Computed values

Pd5AlSb (P4/mmm), (001) surface | r²SCAN | surface energy: 1.4 J/m²
ZrNi5B2 (Immm) | linear response in r2SCAN | electron-phonon coupling λ: 0.21
(10-10) hexagonal Laves phase TaCr2 surface, treated as non-magnetic | r²SCAN | work function: 4.1 eV
MgIn2S4 (P4122) | HSE | computed band gap: 2.1 eV
MgPt2Ge (Cmcm) | r2SCAN+rVV10 | spin polarisation of the current, negative for the minority spin: 0.00 % | root-mean-square Fermi velocity: 8.32 10⁵ m/s | lowest plasma frequency of any direction: 3.73 eV | resistivity times mean free path: 16.8 10⁻¹⁶ Ω m² | resistivity times mean free path, along the best axis: 11.8 10⁻¹⁶ Ω m² | resistivity times mean free path, along the worst axis: 31.6 10⁻¹⁶ Ω m²
BaPtAs2 (Cmcm) | GGA-PBEsol | resistivity at 300 K: 33 μΩ cm
Cu3(SeO3)2F2 (C2/m) | r²SCAN | distance of the first peak above the first inflection: 1.9 eV
AgOF (P21/c), (101) surface | r²SCAN (remark: may be polar) | surface energy: 0.4 J/m²
(10-11) ZnIn4P4S surface (R3m) | r²SCAN | surface energy: 0.9 J/m²
CuMnBr4 (I-4) | r²SCAN | density: 3.84 g/cm³ | energy above competing phases: 64 meV/atom | cohesive energy: 2.85 eV/atom
Mn2GeO6 (P-31m) | r²SCAN | formation energy: -1.9 eV per atom
Y2HgTe (Cmcm) | r²SCAN | density: 7.52 g/cm³ | energy above competing phases: -1 meV/atom | cohesive energy: 3.83 eV/atom | states at Fermi level: 0.59 per eV per atom
AgNiF5 (C2/c) | r2SCAN+U | formation energy: -1.7 eV per atom
YTe5 (Cmcm) | r2SCAN+D4 | formation energy: -0.6 eV per atom
Hg2Cd3SeS4 (I-4m2) | r2SCAN+rVV10 | shear modulus: 14 GPa | Young's modulus: 38 GPa
Mg2GeO4 (Pnma) | r2SCAN+U | computed band gap: 4.3 eV [experiment: Mg2GeO4 (spinel, Fd-3m): optical gap 5.1 eV (film, spectroscopic ellipsometry)]
Bi4TeS5 (C2/m) | r2SCAN+rVV10 | formation energy: -0.3 eV per atom
hexagonal GaS, temperature: 600, bands: hse06, doping: 19 | r2SCAN's bands fitted to HSE06's (with spin-orbit coupling) | band gap of the bands used, in HSE06 with spin-orbit coupling, negative for an overlap: 2.29 eV
Sr12Co10O27 (P1) | r2SCAN+U | volume: 14 Å³ per atom
La3AlSi2 (Pnma) | r2SCAN+rVV10 | formation energy: -0.7 eV per atom
PtGaGe (Pnma) | r2SCAN, for the best-conducting or the mean polarisation | energy of the lowest plasmon for the best-conducting or the mean polarisation: 17.57 eV
CdAl4P4Se (Cm) | r2SCANh | volume: 22 Å³ per atom
Ag3HgBr3 (C2/m) | HSE | computed least direct gap: 1.92 eV
Y3GaO6 (Cmc2_1) | HSE | least vertical distance from the electrons' band to the next, near its edge, in HSE06, up to 5 eV: 0.93 eV
Ba2AsCl (R-3m) | HSEsol, of the electrons alone, at long wavelengths | birefringence: 0.241 | refractive index: 2.287
LaMoO3 (Pnma), temperature: 300 | Boltzmann equation in r2SCAN+U (remark: without scattering by spins) | mean lattice thermal conductivity in r2SCAN+U at 300 K: 5.23 W/(m K) | lattice thermal conductivity in its worst direction at 300 K by the Boltzmann equation in r2SCAN+U: 5.02 W/(m K) | ratio of the best direction's lattice thermal conductivity to the worst's at 300 K by the Boltzmann equation in r2SCAN+U: 1.07
Ca3Al4O9 (Cmm2) | Meep, on r2SCAN with the gap of HSE06 | wire-grid extinction ratio at 193 nm: 1.5 dB | wire-grid transmittance at 193 nm: 87 %
Ba2AgInO4 (P4/mmm) | r²SCAN | net magnetic moment: 0.0 μB per atom
In2Si2O7 (C2/m) | HSE06, of the electrons alone, at long wavelengths | birefringence: 0.073 | refractive index: 1.763
hexagonal Li2O2 (P63/mmc) | r²SCAN | lattice thermal conductivity along a at 300 K by the Boltzmann equation in r2SCAN: 7.33 W/(m K) | lattice thermal conductivity along b at 300 K by the Boltzmann equation in r2SCAN: 7.33 W/(m K) | lattice thermal conductivity along c at 300 K by the Boltzmann equation in r2SCAN: 5.67 W/(m K) | free path beyond which half of the heat is carried at 300 K by the Boltzmann equation in r2SCAN: 6.5 nm | mean lattice thermal conductivity with one isotope of each element at 300 K by the Boltzmann equation in r2SCAN: 6.85 W/(m K) | share of the heat-carrying phonons' scattering that is by four-phonon collisions at 300 K by the Boltzmann equation in r2SCAN: 18.0 %
TbAgOS (P4/nmm) | r²SCAN | volume: 17 Å³ per atom
GaSnSb (I4mm), gap: HSE06, wavelength: 193, period: 100, width: 30, height: 150 | Meep, on r2SCAN+rVV10 | wire-grid extinction ratio at 193 nm: 5.9 dB | wire-grid transmittance at 193 nm: 27 %